Simulation summary

amorphous In-Ga-Zn oxide (In:Ga:Zn = 3:1:1), O atom (bonded to 3 In; 2.95 Å from the defect) at an O vacancy (charge 0; the missing O was bonded to 3 In; nearest metals In at 1.7 Å, In at 1.9 Å, In at 2.0 Å, In at 3.6 Å and Zn at 3.7 Å)
functional: r2SCAN meta-GGA
remark: such values missed their lab check; a learned potential made the glass
quadrupole coupling C_Q of ¹⁷O: 3.50 MHz
field-gradient asymmetry η: 0.34

amorphous In-Ga-Zn oxide (In:Ga:Zn = 3:2:1), O atom (bonded to 3 Ga; 2.68 Å from the defect) at interstitial H (charge -1; as H on metal; nearest metals In at 1.8 Å, Ga at 1.9 Å, Ga at 2.3 Å, In at 2.6 Å and Ga at 3.7 Å)
functional: HSE06 on r²SCAN geometries
remark: such values missed their lab check; a learned potential made the glass; usually not the lowest form at this charge; includes a lasting rearrangement of the glass
quadrupole coupling C_Q of ¹⁷O: 5.65 MHz

amorphous oxide of In and Zn in the atomic ratio 1:5, O atom (bonded to 2 In and 2 Zn; 2.75 Å from the defect) at an O vacancy holding one H (charge -1; as H on metal; the missing O was bonded to 1 In and 3 Zn; nearest metals Zn at 1.9 Å, Zn at 2.0 Å, Zn at 2.1 Å, In at 2.6 Å and Zn at 3.1 Å)
functional: HSE06 on r²SCAN geometries
remark: such values missed their lab check; a learned potential made the glass; metals trap two of the electrons, and in HSE06 such forms are almost never as stable as charge +1
quadrupole coupling C_Q of ¹⁷O: 2.04 MHz

amorphous oxide of Ga and Zn in the atomic ratio 1:5, O atom (neighbours Ga at 1.83 Å (which has 4 O), Zn at 2.04 Å (4 O), Zn at 2.08 Å (4 O), Zn at 2.23 Å (5 O); 3.88 Å from the defect) at an O vacancy (charge +2; the missing O was bonded to 4 Zn; nearest metals Zn at 1.6 Å, Zn at 1.9 Å, Zn at 2.2 Å, Zn at 2.5 Å and Zn at 3.1 Å)
functional: LAK on r²SCAN geometries
remark: such values missed their lab check; a learned potential made the glass; includes a lasting rearrangement of the glass; the sign means little, as η is near 1
quadrupole coupling C_Q of ¹⁷O: 2.60 MHz
field-gradient asymmetry η: 0.99

amorphous mixed oxide of indium, gallium and zinc in the atomic proportions 2:1:2, O atom (bonded to 1 In, 1 Ga and 1 Zn at 1.84 to 2.14 Å), defect-free, quenched sample 7
functional: LAK on r²SCAN geometries
remark: such values missed their lab check; a learned potential made the glass
quadrupole coupling C_Q of ¹⁷O: 3.95 MHz

amorphous mixed oxide of indium, gallium and zinc in the atomic proportions 2:3:1, O atom (bonded to 1 In, 2 Ga and 1 Zn; to 1 In, 1 Ga and 1 Zn without the defect; 3.30 Å from the defect) at interstitial H (charge +1; as a hydroxyl; nearest metals Ga at 2.6 Å, Ga at 2.6 Å, In at 2.7 Å, Zn at 2.8 Å and Ga at 2.8 Å)
functional: HSE06 on r²SCAN geometries
remark: such values missed their lab check; a learned potential made the glass; includes a lasting rearrangement of the glass
quadrupole coupling C_Q of ¹⁷O: -2.67 MHz

amorphous mixed oxide of indium, gallium and zinc in the atomic proportions 10:1:1, O atom (bonded to 3 In; 3.53 Å from the defect) at an O vacancy with one H 2.7 Å away (charge -1; as H on metal; the missing O was bonded to 3 In; the metals nearest to the vacant site are Ga at 1.6 Å, In at 2.1 Å, In at 2.1 Å, In at 2.2 Å and In at 3.9 Å)
functional: LAK on r²SCAN geometries
remark: such values missed their lab check; a learned potential made the glass; it may ionize in a larger cell; metals trap two of the electrons, and in HSE06 such forms are almost never as stable as charge +1
quadrupole coupling C_Q of ¹⁷O: -4.14 MHz

amorphous mixed oxide of indium, gallium and zinc in the atomic proportions 1:4:1, O atom (bonded to 1 In, 1 Ga and 1 Zn; 3.13 Å from the defect) at an O vacancy holding two H (charge +2; as one H on metal and a hydroxyl; the missing O was bonded to 3 Ga; nearest metals Ga at 1.5 Å, Zn at 2.9 Å, Ga at 3.0 Å, Ga at 3.0 Å and Ga at 3.0 Å)
functional: r2SCAN meta-GGA
remark: such values missed their lab check; a learned potential made the glass; includes a lasting rearrangement of the glass
quadrupole coupling C_Q of ¹⁷O: 5.30 MHz
field-gradient asymmetry η: 0.36

amorphous oxide of In and Ga in the atomic ratio 1:2, O atom (bonded to 3 Ga; 2.71 Å from the defect) at an O vacancy with two H 3.5 and 4.1 Å away (charge 0; as two H on metals; the missing O was bonded to 1 In and 2 Ga; the metals nearest to the vacant site are Ga at 2.0 Å, In at 2.0 Å, Ga at 2.3 Å, In at 3.0 Å and In at 3.5 Å)
functional: HSE06 on r²SCAN geometries
remark: such values missed their lab check; a learned potential made the glass
quadrupole coupling C_Q of ¹⁷O: 5.04 MHz

amorphous mixed oxide of indium, gallium and zinc in the atomic proportions 4:1:1, O atom (bonded to 3 In at 2.08 to 2.13 Å), defect-free, quenched sample 6
functional: LAK on r²SCAN geometries
remark: such values missed their lab check; a learned potential made the glass
quadrupole coupling C_Q of ¹⁷O: 4.46 MHz

amorphous oxide of In and Ga in the atomic ratio 3:1, O atom (bonded to 3 In and 1 Ga; 3.99 Å from the defect) at interstitial H (charge +1; as a hydroxyl; nearest metals Ga at 2.4 Å, In at 2.6 Å, In at 2.7 Å, In at 3.4 Å and In at 3.6 Å)
functional: HSE06 on r²SCAN geometries
remark: such values missed their lab check; a learned potential made the glass
quadrupole coupling C_Q of ¹⁷O: 2.30 MHz

amorphous oxide of Ga and Zn in the atomic ratio 5:1, O atom (bonded to 3 Ga at 1.86 to 2.06 Å), defect-free, quenched sample 4
functional: r²SCAN with semicore states
remark: such values missed their lab check; a learned potential made the glass
quadrupole coupling C_Q of ¹⁷O: 5.10 MHz

a-InGaZnO4 at a low density of 5.24 g/cm³, O atom (bonded to 1 In, 1 Ga and 1 Zn; 2.56 Å from the defect) at an O vacancy with one H 3.1 Å away (charge -1; as H on metal; the missing O was bonded to 1 In, 2 Ga and 1 Zn; the metals nearest to the vacant site are Zn at 1.6 Å, In at 2.0 Å, Ga at 2.3 Å, In at 3.2 Å and Ga at 3.4 Å)
functional: r2SCAN meta-GGA
remark: such values missed their lab check; a learned potential made the glass; it may ionize in a larger cell; metals trap two of the electrons, and in HSE06 such forms are almost never as stable as charge +1; the sign means little, as η is near 1
quadrupole coupling C_Q of ¹⁷O: -4.99 MHz
field-gradient asymmetry η: 0.93

amorphous mixed oxide of indium, gallium and zinc in the atomic proportions 1:2:1, O atom (neighbours Ga at 1.86 Å (which has 4 O), Zn at 2.08 Å (4 O), In at 2.15 Å (6 O), In at 2.42 Å (6 O); 2.62 Å from the defect) at an O vacancy holding one H (charge +1; as H on metal; the missing O was bonded to 1 In and 2 Ga; nearest metals Ga at 1.8 Å, In at 2.3 Å, Zn at 2.8 Å, Zn at 2.8 Å and Zn at 3.1 Å)
functional: HSE06 on r²SCAN geometries
remark: such values missed their lab check; a learned potential made the glass; the sign means little, as η is near 1
quadrupole coupling C_Q of ¹⁷O: -3.02 MHz
field-gradient asymmetry η: 0.94

amorphous oxide of In and Ga in the atomic ratio 2:1, O atom (bonded to 2 In and 1 Ga; 1.50 Å from the defect) at interstitial H (charge -1; as a hydroxyl; nearest metals Ga at 2.4 Å, In at 2.5 Å, In at 2.7 Å, In at 2.7 Å and In at 2.8 Å)
functional: r2SCAN meta-GGA
remark: such values missed their lab check; a learned potential made the glass; metals trap two of the electrons, and in HSE06 such forms are almost never as stable as charge +1
quadrupole coupling C_Q of ¹⁷O: 3.48 MHz
field-gradient asymmetry η: 0.28

amorphous oxide of In and Zn in the atomic ratio 2:1, O atom (bonded to 3 In; 2.13 Å from the defect) at an O vacancy holding one H (charge -1; as H on metal; the missing O was bonded to 4 In; nearest metals In at 2.0 Å, In at 2.2 Å, In at 2.3 Å, In at 2.6 Å and Zn at 3.5 Å)
functional: LAK on r²SCAN geometries
remark: such values missed their lab check; a learned potential made the glass; it may ionize in a larger cell; metals trap two of the electrons, and in HSE06 such forms are almost never as stable as charge +1
quadrupole coupling C_Q of ¹⁷O: 4.16 MHz

amorphous In-Ga-Zn oxide (In:Ga:Zn = 4:2:3), O atom (bonded to 2 In and 1 Zn; 3.03 Å from the defect) at an O vacancy holding two H (charge 0; as two H on metals; the missing O was bonded to 1 In, 1 Ga and 2 Zn; nearest metals Ga at 1.6 Å, Zn at 1.9 Å, In at 2.5 Å, Zn at 2.7 Å and Zn at 3.4 Å)
functional: LAK on r²SCAN geometries
remark: such values missed their lab check; a learned potential made the glass
quadrupole coupling C_Q of ¹⁷O: 3.91 MHz

amorphous mixed oxide of indium, gallium and zinc in the atomic proportions 1:1:4, O atom (bonded to 1 In, 1 Ga and 1 Zn at 1.81 to 2.17 Å), defect-free, quenched sample 5
functional: r²SCAN with semicore states
remark: such values missed their lab check; a learned potential made the glass
quadrupole coupling C_Q of ¹⁷O: 4.66 MHz

amorphous In-Zn oxide (In:Zn = 1:2), O atom (bonded to 2 In and 2 Zn; 2.59 Å from the defect) at interstitial H (charge +1; as a hydroxyl; nearest metals Zn at 2.3 Å, In at 2.7 Å, Zn at 2.8 Å, In at 2.9 Å and Zn at 3.0 Å)
functional: r2SCAN meta-GGA
remark: such values missed their lab check; a learned potential made the glass; includes a lasting rearrangement of the glass
quadrupole coupling C_Q of ¹⁷O: -1.40 MHz
field-gradient asymmetry η: 0.50

amorphous mixed oxide of indium, gallium and zinc in the atomic proportions 1:3:6, O atom (bonded to 2 Ga and 1 Zn; 4.00 Å from the defect) at an O vacancy holding one H (charge +1; as H on metal; the missing O was bonded to 1 Ga and 3 Zn; nearest metals Zn at 1.6 Å, Ga at 2.3 Å, Zn at 2.5 Å, Ga at 3.0 Å and Zn at 3.2 Å)
functional: r2SCAN meta-GGA
remark: such values missed their lab check; a learned potential made the glass
quadrupole coupling C_Q of ¹⁷O: 5.29 MHz
field-gradient asymmetry η: 0.75

amorphous mixed oxide of indium, gallium and zinc in the atomic proportions 2:1:3, O atom (neighbours Zn at 1.91 Å (which has 4 O), Ga at 1.91 Å (4 O), Zn at 1.96 Å (4 O), In at 2.26 Å (6 O); 2.78 Å from the defect) at an O vacancy (charge 0; the missing O was bonded to 2 In and 1 Zn; nearest metals In at 2.0 Å, Zn at 2.3 Å, In at 2.6 Å, Zn at 2.6 Å and In at 3.0 Å)
functional: LAK on r²SCAN geometries
remark: such values missed their lab check; a learned potential made the glass; it may ionize in a larger cell
quadrupole coupling C_Q of ¹⁷O: -2.17 MHz
field-gradient asymmetry η: 0.61

amorphous oxide of In and Zn in the atomic ratio 5:1, O atom (bonded to 2 In and 2 Zn at 2.05 to 2.18 Å), defect-free, quenched sample 6
functional: r²SCAN with semicore states
remark: such values missed their lab check; a learned potential made the glass
quadrupole coupling C_Q of ¹⁷O: -1.72 MHz

amorphous oxide of Ga and Zn in the atomic ratio 1:2, O atom (bonded to 2 Ga and 2 Zn at 1.88 to 2.08 Å), defect-free, quenched sample 6
functional: LAK on r²SCAN geometries
remark: such values missed their lab check; a learned potential made the glass
quadrupole coupling C_Q of ¹⁷O: -2.04 MHz

amorphous oxide of In and Ga in the atomic ratio 1:1, O atom (bonded to 1 In and 2 Ga; 2.77 Å from the defect) at an O vacancy with one H 3.7 Å away (charge -1; as H on metal; the missing O was bonded to 1 In and 2 Ga; the metals nearest to the vacant site are In at 1.5 Å, In at 2.0 Å, In at 2.4 Å, In at 3.3 Å and Ga at 3.3 Å)
functional: LAK on r²SCAN geometries
remark: such values missed their lab check; a learned potential made the glass; it may ionize in a larger cell; metals trap two of the electrons, and in HSE06 such forms are almost never as stable as charge +1
quadrupole coupling C_Q of ¹⁷O: 3.41 MHz